compound & symmetry & system & functional & remark & result & measured \\
\hline
PoOBr2 & P21/m & (001) surface & r²SCAN+rVV10 & - & E$_{vac}$ − E$_{VBM}$ 7.57 eV & - \\
ThTe & P-6m2 & - & r²SCAN+rVV10 & - & magnetization M 0.00 Bohr magnetons per atom & - \\
Si: silicon with 4 Si added, in charge state +2, structure e881fa & - & - & DFT-r2SCAN & - & energy relative to the initial configuration -0.73 eV & - \\
ordered PtI$_{1.5}$Cl$_{0.5}$ & P2$_{1}$, #4 & - & DFT-r2SCAN & - & theoretical smallest direct gap 1.46 eV & - \\
CsNi$_{2}$As$_{2}$ (cesium nickel arsenide) & I4/mmm, #139 & - & DFT-r2SCAN & - & ρ 5.80 g/cm3; cohesive energy E$_{c}$ 3.60 eV per atom; total density of states (TDOS) at E$_{F}$ 0.48 per eV per atom & - \\
As-doped CdTe (10^17.75 cm⁻³) grown at 1000 °C with an anion share of 0.2 & - & - & our DFT code (r²SCAN) & - & log10 of the hole concentration in cm⁻³ 17.85; acceptor level E$_{A}$ 0.0518 eV; base-10 logarithm of the equilibrium solubility in cm⁻³ 20.09; thermodynamic supersaturation -1.08 eV & - \\
Lu$_{2}$Cu$_{5}$Zn$_{2}$S$_{8}$ (lutetium copper zinc sulfide) & Pm, #6 & - & DFT-PBEsol & - & magnetization M 0.00 Bohr magnetons per atom & - \\
SmAlO3 & R-3c & interstitial H & DFT-r2SCAN & 4f moments left out & H–host binding energy for a single guest atom -3.66 eV; ΔV on adding one H atom 4.5 Å³; total magnetic moment of the cell with one extra H atom relative to the pristine cell 0.98 μ_B & - \\
boron-doped diamond (C) with [B] = 10^20 cm⁻³ grown at 1700 °C & - & - & our DFT code (r²SCAN) & - & log10 of the hole concentration in cm⁻³ 19.54; acceptor level E$_{A}$ 0.244 eV; base-10 logarithm of the equilibrium solubility in cm⁻³ 20.28; thermodynamic supersaturation -0.265 eV & - \\
PbCu$_{2}$SiS$_{4}$ & P3$_{1}$21, #152 & - & r²SCAN+rVV10 & - & electron band mass 0.94 mₑ & - \\
Y-Ru-Al compound Y$_{2}$Ru$_{2}$Al & Cmmm, #65 & - & DFT-r2SCAN & - & ρ 6.40 g/cm3; formation energy ΔE$_{cp}$ relative to the most competing phases 175 meV atom⁻¹; cohesive energy E$_{c}$ 5.22 eV per atom; total density of states (TDOS) at E$_{F}$ 0.67 per eV per atom & - \\
RuP & Pnma & - & DFT-PBE & - & ρ 8.07 g/cm3; formation energy ΔE$_{cp}$ relative to the most competing phases -53 meV atom⁻¹; cohesive energy E$_{c}$ 5.69 eV per atom; total density of states (TDOS) at E$_{F}$ 0.65 per eV per atom & density 8.194 g/cm³ (x-ray) \\
Ca(PF$_{6}$)F & P-1, #2 & - & DFT-r2SCAN & - & volume per atom 11.8 Å³/atom & - \\
Li$_{2}$BeSiTe$_{4}$ & I-4, #82 & - & DFT-r2SCAN & - & magnetization M 0.00 Bohr magnetons per atom & - \\
AuSe (gold selenide) & Fmmm, #69 & - & vdW-DF-cx & - & interlayer slip barrier per unit area 0.74 meV/Å²; interlayer sliding barrier (at the harder gap if there are two) 0.74 meV/Å² & - \\
Nb$_{2}$VSiN & Cmcm, #63 & - & DFT-r2SCAN & - & magnetization M 0.00 Bohr magnetons per atom & - \\
LiGaO$_{2}$ (lithium gallium oxide) & I4$_{1}$/amd, #141 & - & DFT-r2SCAN & - & formation energy -2.15 eV per atom & - \\
La$_{3}$Ni$_{4}$Si$_{4}$ (lanthanum nickel silicide) & Immm, #71 & - & DFT-r2SCAN & - & magnetization M 0.00 Bohr magnetons per atom & - \\
Mn-Pt-Bi compound MnPtBi & F-43m, #216 & - & DFT-PBE & - & formation energy -0.13 eV per atom & - \\
ThAuSi (thorium gold silicide) & P-6m2, #187 & (11-22)-oriented surface & DFT-r2SCAN & - & workfunction 3.53 eV & - \\
Mg-Rh-Ga compound MgRhGa & Pnma, #62 & - & DFT-r2SCAN & - & volume per atom 16.1 Å³/atom & - \\
BaGa2Te4 & P4/nbm & - & r²SCAN+rVV10 & - & formation energy -0.93 eV per atom & - \\
B2 GdCu(100) slab & - & - & PET-MAD & - & transition-state energy for NH$_{3}$ dissociation (MLIP energies and geometries) -0.46 eV; E$_{ads}$(NH$_{3}$, molecular) (MLIP energies and geometries) -0.79 eV; machine-learned force field (MLFF) energy of side-by-side NH$_{3}$ dissociation products at MLFF-optimized geometries -1.92 eV & - \\
cubic K2SnBr6 & Fm-3m & - & DFT-r2SCAN & - & formation energy -1.35 eV per atom & K2SnBr6 (phase not stated): formation enthalpy -1218 kJ/mol, or -1.4026 eV/atom (298 K) \\
HfO$_{2}$:Sc with a 3-fold V$_{O}$ beside the dopant (Δμ(O) = −2.6 eV) & - & - & DFT-HSE06 & - & relaxation energy of the first added electron 1.18 eV; vertical excitation energy of the first trapped electron to the conduction band edge 2.92 eV; E$_{bind}$ 0.913 eV & - \\
950 °C-grown CuAlS$_{2}$ + 10% CuGaS$_{2}$ alloy (anion share 1, Cu share 1, Zn dopant at 10^20.4 atoms/cm³) & - & - & VASP (PBEsol with hybrid band edges) & - & base-10 logarithm of the equilibrium solubility in cm⁻³ 21.09; thermodynamic supersaturation -0.176 eV & - \\
Ba-Cu compound BaCu & P6$_{3}$/mmc, #194 & - & DFT-r2SCAN & - & ρ 4.65 g/cm3; cohesive energy E$_{c}$ 3.01 eV per atom; total density of states (TDOS) at E$_{F}$ 0.53 per eV per atom & - \\
cubic In1 Nd1 Ni4 & F-43m & (110) facet & RPBE & on (110), C next to Nd and Ni, O to In, Nd and Ni & RPBE dissociative adsorption energy of CO (adjacent fragments) 0.07 eV & - \\
KCu$_{4}$Te$_{3}$ (potassium copper telluride) & P4/mmm, #123 & - & r²SCAN+rVV10 & - & volume per atom 22.6 Å³/atom & - \\
Li5NpO6 & C2/m & - & DFT-HSE06 & - & theoretical band gap E$_{g}$ 2.93 eV & - \\
Sr2MgBr6 & P21/c & - & DFT-r2SCAN & - & ρ 4.13 g/cm3; formation energy ΔE$_{cp}$ relative to the most competing phases 3 meV atom⁻¹; cohesive energy E$_{c}$ 3.66 eV per atom & - \\
Se-doped CuI (10^16 cm⁻³) grown at 350 °C with an anion share of 0.69 & - & - & VASP (PBEsol with hybrid band edges) & - & log10 of the hole concentration in cm⁻³ 19.05; log10 of the compensating charge concentration in cm⁻³ 18.18; base-10 logarithm of the equilibrium solubility in cm⁻³ 17.27; thermodynamic supersaturation -0.0789 eV & - \\